At the rVV10 level, CaTlSCl (space group R3m, No. 160) shows a wavenumber of the lowest-lying optical phonon at the Brillouin zone centre (negative if imaginary) of 61.01 1/cm. At the SevenNet-0 (machine-learned potential) level, Pd4AuSn (space group C2/m) (-0.75% uniaxial strain along [001]) shows a wavenumber of the lowest-lying optical phonon at the Brillouin zone centre (negative if imaginary) of 65.77 1/cm. At the GGA-PBEsol level, monoclinic WO3 (space group P21/c) (-1% uniaxial strain along [100]) shows a wavenumber of the lowest-lying optical phonon at the Brillouin zone centre (negative if imaginary) of 29.74 1/cm. According to HSE, SrHfSb (space group I4/mmm, No. 139) has a wavenumber of the lowest-lying optical phonon at the Brillouin zone centre (negative if imaginary) of 80.84 1/cm. According to GGA-PBEsol, Ga3Al2Bi3Sb2 (space group C2, No. 5) ((001) in-plane biaxial strain of +2.4%) has a wavenumber of the lowest-lying optical phonon at the Brillouin zone centre (negative if imaginary) of 50.06 1/cm. At the r²SCAN level, A15 Ti3Ir (space group Pm-3n) (+3.6% biaxial strain in the (001) plane) shows a wavenumber of the lowest-lying optical phonon at the Brillouin zone centre (negative if imaginary) of 108.1 1/cm. At the HSE level, NaSc2BiO6 (space group R3, No. 146) (under 4 GPa) shows a wavenumber of the lowest-lying optical phonon at the Brillouin zone centre (negative if imaginary) of 155.7 1/cm. According to r²SCAN, HfTaNbC2 (space group Imm2, No. 44) ((001) in-plane biaxial strain of +1%) has a wavenumber of the lowest-lying optical phonon at the Brillouin zone centre (negative if imaginary) of 118.8 1/cm. According to r²SCAN, KCaScF6 (space group P-6, No. 174) has a wavenumber of the lowest-lying optical phonon at the Brillouin zone centre (negative if imaginary) of 81.81 1/cm, an average high-frequency dielectric constant of 2.460, a long-wavelength index of refraction (isotropic average) of 1.569 and a linear birefringence (e-ray index minus o-ray index) of 0.034. According to PET-MAD-S 1.6 (machine-learned potential), In5GaAs3Bi3 (space group P3m1, No. 156) (remark: metallic, and in good metals electrons carry most of the heat; the lattice part leaves out scattering by electrons, so may be too high) has a wavenumber of the lowest-lying optical phonon at the Brillouin zone centre (negative if imaginary) of 20.75 1/cm, a Tr(κ_L)/3 at 300 K of 3.144 W m-1 K-1, a κ_ph(300 K) perpendicular to the c axis of 3.373 W m-1 K-1, a c-axis component of the lattice thermal conductivity tensor at 300 K of 2.686 W m-1 K-1 and a lattice thermal conductivity (κ_xx + κ_yy + κ_zz)/3 at 300 K with one isotope per element of 3.147 W m-1 K-1. According to r²SCAN, tungsten triselenide (space group Im-3, No. 204) (-3% biaxial (001) strain at constant perpendicular cell length) has a wavenumber of the lowest-lying optical phonon at the Brillouin zone centre (negative if imaginary) of 85.77 1/cm. According to r²SCAN, SrPb3S4 (space group R-3m, No. 166) ([1-100] axis strained by +1%, remaining dimensions unchanged) has a wavenumber of the lowest-lying optical phonon at the Brillouin zone centre (negative if imaginary) of 30.38 1/cm. At the HSE level, Li3BN2 (space group P42/mnm) shows a wavenumber of the lowest-lying optical phonon at the Brillouin zone centre (negative if imaginary) of 127.1 1/cm. At the GGA-PBEsol level, MgZnO2 (space group P-6m2, No. 187) (uniaxial strain ∥ [1-100]: +0.8%) shows a wavenumber of the lowest-lying optical phonon at the Brillouin zone centre (negative if imaginary) of 196.6 1/cm, a Tr(κ_L)/3 at 300 K of 25.62 W m-1 K-1, a κ_ph(300 K) perpendicular to the c axis of 22.01 W m-1 K-1, a c-axis component of the lattice thermal conductivity tensor at 300 K of 32.84 W m-1 K-1 and a lattice thermal conductivity (κ_xx + κ_yy + κ_zz)/3 at 300 K with one isotope per element of 26.60 W m-1 K-1. At the rVV10 level, CNH6F (space group R3m, No. 160) shows a wavenumber of the lowest-lying optical phonon at the Brillouin zone centre (negative if imaginary) of 127.6 1/cm. At the GGA-PBEsol level, silica (space group C2221, No. 20) shows a wavenumber of the lowest-lying optical phonon at the Brillouin zone centre (negative if imaginary) of 41.06 1/cm. According to r²SCAN, monoclinic hafnia (space group P21/c, No. 14) has a wavenumber of the lowest-lying optical phonon at the Brillouin zone centre (negative if imaginary) of 112.8 1/cm, a Tr(κ_L)/3 at 300 K of 12.44 W m-1 K-1 and a lattice thermal conductivity (κ_xx + κ_yy + κ_zz)/3 at 300 K with one isotope per element of 12.48 W m-1 K-1. As measured, it has a thermal conductivity of 1.14 W/(m K) (monoclinic). At the PET-OMat-S+D3(BJ) (machine-learned potential) level, CdHgZn4Te6 (space group P3m1, No. 156) shows a wavenumber of the lowest-lying optical phonon at the Brillouin zone centre (negative if imaginary) of 16.71 1/cm. According to HSE12s, ZrPdAuSn (space group F-43m) (on the lattice of ZrPdCuSn) has a wavenumber of the lowest-lying optical phonon at the Brillouin zone centre (negative if imaginary) of 108.0 1/cm. According to HSE06+D3(BJ), HfSnPtSe6 (space group R3, No. 146) ((0001) in-plane biaxial strain of +2.4%) has a wavenumber of the lowest-lying optical phonon at the Brillouin zone centre (negative if imaginary) of 39.98 1/cm. According to PET-OMAD-S (machine-learned potential), Cd2Sn2S3Se (space group R3m) (on the lattice of Pb2Sn2S3Se) has a wavenumber of the lowest-lying optical phonon at the Brillouin zone centre (negative if imaginary) of -54.54 1/cm. At the PET-OMat-S (machine-learned potential) level, CuGaSeTe (space group Cc, No. 9) shows a wavenumber of the lowest-lying optical phonon at the Brillouin zone centre (negative if imaginary) of 55.16 1/cm. At the GGA-PBEsol level, Ga3AlAsSb3 (space group Pmm2, No. 25) ((100) in-plane biaxial strain of +2.4%) shows a wavenumber of the lowest-lying optical phonon at the Brillouin zone centre (negative if imaginary) of 53.00 1/cm. At the PET-OMat-S (machine-learned potential) level, Ga5Al3Sb4As4 (space group Amm2, No. 38) (uniaxial strain ∥ [100]: +1.5%) shows a wavenumber of the lowest-lying optical phonon at the Brillouin zone centre (negative if imaginary) of 50.71 1/cm.